| Compound | System | Method | Remark | Initial-state contribution to the In 1s binding energy shift from the average over In atoms in the defect-free film [eV] | Initial-state indium 1s core-electron binding energy minus that of the same atom without the defect [eV] |
|---|---|---|---|---|---|
| amorphous phase of In-Ga-Zn-O with 3:2:1 cation stoichiometry | In atom (bonded to 5 O; 3.53 Å from the defect) at an O vacancy (charge +2; the missing O was bonded to 4 In; nearest metals In at 2.4 Å, In at 2.4 Å, In at 2.6 Å, In at 2.7 Å and Ga at 3.3 Å) | r²SCAN | not checked against measurements; a learned potential made the glass; includes a lasting rearrangement of the glass; without the cell's charged background, about 0.2 eV higher per unit of positive charge; with the core hole its sign may differ | -0.40 | 0.00 |